Computed values

LuCl3 (lutetium trichloride) in #176, with the lattice vectors of NpCl3; HSE06+BSE (remark: doubtful); lowest direct exciton binding energy: 0.621 eV; BSE refractive index at 589 nm: 2.111